Q: What does DFT (r2SCAN) give for NiRuS4 (space group P21/c, no. 14)?
A: The electrons per atom (filled shells, Ni 3d) is 8.5, the band centre from the valence band top (filled shells, Ni 3d) is -2.88 eV, the electrons per atom (filled shells, Ru 4d) is 7.1, the band centre from the valence band top (filled shells, Ru 4d) is -2.74 eV, the electrons per atom (filled shells, S 3p) is 4.3 and the band centre from the valence band top (filled shells, S 3p) is -5.14 eV.

Q: What does DFT (r2SCAN) give for CuMn2Rh (space group Pmm2, no. 25)?
A: The mean Bader charge (Mn) is 0.51 e, the mean Bader charge (Rh) is -0.78 e and the mean Bader charge (Cu) is -0.24 e.

Q: What does r2SCAN+U give for Sr3NiScO6 (space group C2/c)?
A: The mean Bader basin volume (Sr) is 15.9 Å³, the mean Bader basin volume (Ni) is 7.6 Å³, the mean Bader basin volume (Sc) is 8.9 Å³ and the mean Bader basin volume (O) is 13.6 Å³.

Q: What does DFT (r2SCAN) give for Au8CuGa2 (space group C2/m, no. 12)?
A: The absorption of a small sphere in water (400 to 700 nm) is 21 μm²/μm³ and the absorption of a small sphere in water (700 to 1350 nm) is 3.6 μm²/μm³.